Computed values

Task: estimate the PBE0-D3(BJ) result for the gas-phase reaction ZrCl3(NCO) → ZrCl3 + NCO (remark: not checked against measurements).
Answer: enthalpy of bond dissociation at 298 K 483.4 kJ mol⁻¹ and entropy of reaction at 298 K and 1 bar 164 J/(mol K)

Q: What does rev-vdW-DF2 give for the reaction CH3C(N)NC(CH2)CH2O* → CH3C(N)NC(CH2)CHO* + H* on Cu(111)?
A: The transition-state C–H bond length for the bond being broken is 1.56 Å, the magnitude of the TS imaginary frequency with the slab atoms held fixed is 893 cm-1, the transition-state net Bader charge of the adsorbate is -1.30 e and the ZPE correction to Ea,fwd is -0.21 eV.

Task: estimate the rev-vdW-DF2 with HSE06 band edges result for a Fe_Ga center in zinc blende gallium arsenide (F-43m, no. 216) (each chemical potential set to the energy per atom of the pure element) (remark: not checked against measurements).
Answer: formation energy ΔEf with the Fermi level at the center of the bandgap 1.80 eV and equilibrium charge state for a mid-gap Fermi level -1 e

Q: What does optB88-vdW//r²SCAN+rVV10 give for an inhibitor layer of butylphosphonic acid (bound by BuPO3H2 → PC4H10O3* + ½ H2) on bare TiN(100) (1.78 nm² cell) (remark: r2SCAN+rVV10 missed its lab check on layers' densities and losses; its electronic state is in doubt)?
A: The reaction energy per additional molecule on increasing the coverage from 0 to 0.6 nm⁻² is -3.09 eV, the reaction energy per additional molecule on increasing the coverage from 0.6 to 1.1 nm⁻² is -3.95 eV, the reaction energy per additional molecule on increasing the coverage from 1.1 to 1.7 nm⁻² is -3.60 eV, the reaction energy per additional molecule on increasing the coverage from 1.7 to 2.2 nm⁻² is -3.76 eV, the reaction energy per additional molecule on increasing the coverage from 2.2 to 3.4 nm⁻² is -3.30 eV and the reaction energy per additional molecule on increasing the coverage from 3.4 to 3.9 nm⁻² is -3.19 eV.

Q: What does RPBE on rescaled PBEsol geometries give for a free-standing 0.8 nm thick (110) film of CoAl (Pm-3m) (4 atomic layers, with 8.9 O atoms/nm² adsorbed in an ordered layer on the top face, 300 K, current along [1-10]) (remark: not checked against measurements)?
A: The ballistic conductance per unit width at E − EF = -0.2 eV is 4.15 G₀/nm, the ballistic conductance per unit width at E − EF = -0.1 eV is 4.08 G₀/nm, the ballistic conductance per unit width at E − EF = +0.1 eV is 3.22 G₀/nm and the ballistic conductance per unit width at E − EF = +0.2 eV is 3.25 G₀/nm.

Q: What does r2SCAN give for a C_Hf center in monoclinic hafnium oxide (-4 charge state, C relaxes to an interstitial-like position next to the vacated site)?
A: The minimum principal value of the onsite force-constant tensor Φii of the carbon atom is 11.6 eV/Å², the C self-force constant in the principal direction of intermediate stiffness is 22.5 eV/Å² and the largest eigenvalue of the on-site force-constant matrix of C is 33.0 eV/Å².

Q: What does r2SCAN give for Mo3B2 (P4/mbm) (remark: not checked against measurements)?
A: The G/A (ballistic) across (001) is 0.791 ×10¹⁵ S/m², the G/A (ballistic) across (100) is 0.907 ×10¹⁵ S/m², the G/A (ballistic) across (110) is 0.877 ×10¹⁵ S/m², the G/A (ballistic) across (101) is 0.790 ×10¹⁵ S/m², the G/A (ballistic) across (111) is 0.802 ×10¹⁵ S/m² and the ballistic conductance per area, mean over all planes is 0.851 ×10¹⁵ S/m².

Task: estimate the HSE06 result for F on O's site in amorphous In-Ga-Zn oxide (In:Ga:Zn = 1:1:2) (at an O site originally bonded to Ga at 1.90 Å, Zn at 2.08 Å, In at 2.09 Å, Zn at 2.25 Å) (remark: a learned potential made the glass; not checked against measurements; one site in one model; the ion has left its site, so it's more like an interstitial near a neutral vacancy; includes a lasting rearrangement of the glass).
Answer: trap depth Ec − Et (+/-) -0.23 eV

Q: What does LAK on r²SCAN geometries give for an O atom (bonded to 1 In, 2 Ga and 1 Zn; 3.48 Å from the defect) at interstitial H (charge +1; as a hydroxyl; nearest metals Ga at 2.4 Å, Zn at 2.5 Å, In at 2.9 Å, Zn at 2.9 Å and Zn at 3.0 Å) in underdense amorphous InGaZnO₄ of density 5.24 g/cm³ (remark: such values missed their lab check; a learned potential made the glass; includes a lasting rearrangement of the glass)?
A: The ¹⁷O quadrupolar coupling constant C_Q is 2.53 MHz.

Q: What does HISS give for a near-interface O vacancy with incorporated NH in model 2 of the a-SiO₂/a-InGaZnO₄ stack (depth in a-InGaZnO₄ = 1.3 Å, relative to interface 2) (remark: one site in one model; a metastable level in HSE06; the same calculation in HSE06 missed its lab check)?
A: The Fermi level above the amorphous InGaZnO₄ VBM at which charge states +1 and 0 have equal formation energy is 1.50 eV.

Task: estimate the HSE06 result for Gd,Ce-codoped polar orthorhombic (Pca2_1) Hf₀.₅Zr₀.₅O₂ with Gd on 12.5% and Ce on 6.25% of the cation sites and compensating vacancies on 3.12% of the O sites (cell and ions relaxed to zero stress, single Hf₁₃Zr₁₃Gd₄Ce₂O₆₂ SQS cell) (remark: the polar phase is strongly distorted; a more distorted form of the stress-free polar phase is lower; linear only in small fields).
Answer: mean static dielectric constant at fixed strain 32.4, εa at fixed strain (static, long axis) 23.3, clamped static relative permittivity along b 30.1 and static dielectric tensor component ε33 at fixed strain, with 3 along the polar axis c 43.6

Q: What does PBEsol (partly with r²SCAN force constants) + T-matrix and Boltzmann transport give for a Na_Ga center in β-gallium oxide (C2/m, no. 12) (direction-averaged, octahedral Ga position, defect charge -2, N_defect = 1 x 10^20 cm^-3, carrier scattering of phonons omitted) (remark: the same calculation in r2SCAN missed its lab check on dopants that give free carriers)?
A: The κL (300 K, defect mass perturbation only) is 16.4 W m⁻¹ K⁻¹.

Task: estimate the optB88-vdW//rev-vdW-DF2 result for cyclo[CH2CH2CH2CHCH] adsorbed on Sc/Si-terminated ScSi(010) (axes c < a < b) (remark: the same calculation in rev-vdW-DF2 missed its lab check on binding energies; the program warned about an electronic state).
Answer: free energy of adsorption with harmonic vibrational contributions at 200 °C and 10 Pa 0.29 eV, free energy of adsorption with harmonic vibrational contributions at 300 °C and 10 Pa 0.56 eV and free energy of adsorption with harmonic vibrational contributions at 400 °C and 10 Pa 0.82 eV

Q: What does PBEsol give for the band of the symmetric N-H stretch of weakly hydrogen-bonded NH2 bonded to Al (one mode per cell) at the reacting site after the step N-H* + Hf(NMe2)4 → N-Hf(NMe2)3* + HNMe2 on AlN(10-10), with one NH2 on each top Al and one H on each top N (0.9 nm² cell) (remark: the product may have lower forms)?
A: The harmonic normal-mode frequency is 3374 cm-1.

Task: estimate the RPBE on rescaled r²SCAN geometries (VASP) result for B in an interstitial site at the intrinsic (111) stacking fault in Ru (ruthenium) (Fm-3m, no. 225) (remark: not checked against measurements).
Answer: segregation energy at the lowest-energy site in the fault (negative = bound) 0.852 eV and segregation energy at the lowest-energy site near the fault (negative = bound) 0.071 eV

Q: What does r²SCAN+rVV10 give for Ti-doped orthorhombic Pbcn Hf₀.₅Zr₀.₅O₂ with 12.5% of cation sites doped (cell and ions relaxed to zero stress, single Hf₁₄Zr₁₄Ti₄O₆₄ SQS cell) (remark: not checked against measurements)?
A: The energy relative to the polar orthorhombic Pca2_1 phase is 41.7 meV per formula unit.

Q: What does scalar-relativistic ωB97M-V give for an isolated pair of neutral Cr and Re atoms (lowest electronic state found, relative to the separate atoms) (remark: not checked against measurements; lacks spin-orbit coupling, which matters here)?
A: The interatomic potential at 1 Å is 124.9 eV, the interatomic potential at 1.1 Å is 72.52 eV, the interatomic potential at 1.2 Å is 41.52 eV, the interatomic potential at 1.3 Å is 23.09 eV, the interatomic potential at 1.4 Å is 12.52 eV and the interatomic potential at 1.5 Å is 6.629 eV.

Q: What does a collision-limit estimate on r²SCAN-D4//PBE0-D3(BJ) give for the gas-phase reaction Nb(NtBu)Br3 → Nb(NtBu)Br2 + Br (remark: not checked against measurements)?
A: The log10 of an upper bound on the high-pressure rate constant in s⁻¹ at 200 °C is -24.5, the log10 of an upper bound on the high-pressure rate constant in s⁻¹ at 300 °C is -17.0 and the log10 of an upper bound on the high-pressure rate constant in s⁻¹ at 400 °C is -11.8.

Q: What does r2SCAN give for the Oᵢ-Oᵢ associate in alpha-quartz silica (charge -2, C1 symmetry, atom: one of the defect's two O, with 1 O and 1 Si as neighbours) (remark: further local modes may be missing)?
A: The largest eigenvalue of the on-site force-constant matrix (all other atoms held fixed) is 30.4 eV/Å², the self-force constant along the middle principal axis with the rest of the lattice frozen is 20.1 eV/Å² and the lowest eigenvalue of the single-atom Hessian (all other atoms frozen) is 7.43 eV/Å².

Q: What does harmonic transition-state theory on r²SCAN+rVV10//rev-vdW-DF2 give for the formation of surface-bound ethylcyclopentadienyl and SiCl₃ from adsorbed cyclo[C(CH₂CH₃)(SiCl₃)CHCHCHCH] on the Si termination of NiSi₂(111) (remark: the same calculation in rev-vdW-DF2 missed its lab check on barriers)?
A: The log10 of the forward rate constant in s⁻¹ at 200 °C is -2.8, the log10 of the forward rate constant in s⁻¹ at 300 °C is 0.4, the log10 of the forward rate constant in s⁻¹ at 400 °C is 2.6, the common logarithm of the rate constant of the back reaction in s⁻¹ per site, at 300 °C and unit coverages is -9.3 and the common logarithm of the reaction probability per molecule striking the surface from the gas at 300 °C is -9.8.

Q: What does RPBE//rev-vdW-DF2 give for the reaction CH3C(O)2CHC(CH3)O* → acac* + O* on Co(0001) (acac: acetylacetonate)?
A: The activation energy from the adsorbed reactant is 0.11 eV.

Q: What does PBE0-D3(BJ) give for gaseous AsH2(iPr)?
A: The As-H bond distance, center to ligand is 1.522 Å, the As-C bond distance, center to ligand is 1.986 Å, the central As atomic charge from intrinsic atomic orbitals is 0.18 e and the net atomic charge of the central arsenic atom by Bader partitioning is 0.79 e.

Q: What does RPBE ΔSCF on r²SCAN+rVV10 geometries give for an O atom (bonded to H and C) of gaseous acetic acid (AcOH) (single molecule in vacuum)?
A: The O 1s BE (vs. E_vac, one-point calibration to experiment) is 540.01 eV and the O 1s CLS relative to O coordinated to 2 H in an isolated H₂O molecule is 0.11 eV.

Q: What does ωB97M-V//r²SCAN+rVV10 give for the reaction O-H* + Mo(NtBu)2(NMe2)2 → O-Mo(NtBu)2(NMe2)* + HNMe2 (Mo(NtBu)2(NMe2)2 = bis(tert-butylimido)bis(dimethylamido)molybdenum) on a-Ta₂O₅ slab with 4.7 surface OH per nm² (1.27 nm² periodic slab model) (remark: not checked against measurements; one patch of a glass that a learned potential made; the slab has a lower form)?
A: The reaction energy to the adsorbed products, relative to the separated reactants is -2.41 eV, the E(separated products) − E(separated reactants) is -1.44 eV and the desorption energy of the gaseous by-product is 0.97 eV.